Simulation summary

crystal, space group, case, method, surface energy [J m⁻²]
SrAg2GeS4, Pmn2_1, "(110) surface plane, slab thickness = 10.6 Å", SevenNet-l3i5 (machine-learned potential), 0.18